Within vdW-DF3-opt1, Sc$_{2}$SbBi in P6$_{3}$/mmc, No. 194 (under 2 GPa pressure) is found to have an atomic volume of 24.9 Å³/atom.
LiAgO$_{2}$ in Pmna, No. 53 was studied in GGA-PBEsol, where its atomic volume equals 11.4 Å³/atom.
IrCuAl2 in Cmme was studied in MS0, where its atomic volume equals 13.2 Å³/atom.
LaTiTaO$_{6}$ in P$\bar{3}$1c, No. 163 was studied in PET-OMAD-S (machine-learned potential), where its atomic volume equals 13.5 Å³/atom.
K$_{2}$AcLaS$_{4}$ in P2/m, No. 10 was studied in SOGGA, where its atomic volume equals 29.0 Å³/atom.
Within r2SCAN-L, InAg in P6$_{3}$/mmc, No. 194 is found to have an atomic volume of 23.4 Å³/atom.
Sr$_{3}$Mg$_{2}$Cu$_{2}$As$_{4}$ in P$\bar{3}$m1, No. 164 was studied in PET-OMat-S (machine-learned potential), where its atomic volume equals 23.9 Å³/atom.
Within MACE-MPA-0 (machine-learned potential), Zn2HgSTe2 in Imm2 is found to have an atomic volume of 28.7 Å³/atom.
PrNiSi$_{2}$ in Amm2, No. 38 was studied in r²SCAN, where its atomic volume equals 20.7 Å³/atom.
Within WC, Ta2HfB6 in P6/mmm is found to have an atomic volume of 9.3 Å³/atom.
FeB-type titanium monosilicide in Pnma, No. 62 was studied in PET-MAD-S 1.6 (machine-learned potential), where its atomic volume equals 14.8 Å³/atom.
ZrMo$_{2}$SiC$_{4}$ in P3m1, No. 156 (ε$_{biax}$ = -0.5% in the (10$\bar{1}$0) plane) was studied in PET-OMat-S (machine-learned potential), where its atomic volume equals 12.9 Å³/atom.